{"formula": "Al4PAsSb2", "sg": "I-4", "case": "neutral vacancy on the As sublattice (VAs), 40 atoms/cell", "xc": "HSE", "calculated maximum bandgap in the neighbourhood of the Fermi energy [eV]": 0.485, "calculated E_LUMO − E_HOMO [eV]": 0.185, "total magnetization of the cell [μ_B]": 1, "maximum site-projected spin moment [μ_B]": 0.059}